First-principles data

When WSi (space group Cmmm) is calculated with LAK, the E_f is 0.3 eV/atom. When La2AuZn (space group P4/mmm) is calculated with BLYP, the atomic volume is 28 Å³/atom.